First-principles data

Fe_i (within the layer) in free-standing single-layer InSe by r²SCAN+rVV10 (remark: its charges may be different centres; such values missed their lab check) => double donor level (1+/2+) above Ev -0.33 eV, double donor level (1+/2+) below Ec 2.41 eV, ε(+2/+1) vs. vacuum -6.60 eV
hexagonal molybdenum ditelluride, point defect Ti_i by r²SCAN+rVV10 with HSE06 band edges (remark: a lower state may be missing; less sure for a partly filled d or f shell; a charge may not be stable) => acceptor level (1-/0) above Ev 0.97 eV, acceptor level (1-/0) below Ec 0.22 eV, double acceptor level (2-/1-) above Ev 1.17 eV, double acceptor level (2-/1-) below Ec 0.02 eV